With rev-vdW-DF2, we obtain for the band of the symmetric Si-O stretch of O bonded to two Si (mixed with the skeletal bend at Si bonded to C, Cl and two O; the higher in wavenumber of 2 such; 3 modes per cell) at the reacting site after the step O-H* + O-Si(nPr)Cl2* → (O)2Si(nPr)Cl* + HCl (earlier: Si(nPr)Cl3 binds at O-H and loses Cl as HCl) on amorphous SiO2 surface with 4.1 OH groups per nm² (simulation cell of 1.5 nm²) (remark: not checked against measurements; one small patch, and a learned potential made the glass; the product may have lower forms; less sure, as it couples to atoms that were held) an infrared intensity (per cell, field normal to the surface) of 7.3 km/mol.